Calculated properties

wurtzite ZnO with Be on 8.33% of the cation sites, (0001) film at +3% biaxial strain, one quasi-random Zn44Be4O48 cell | r2SCAN (remark: not checked against measurements) | longitudinal acoustic velocity along c (open circuit): 6.14 km s⁻¹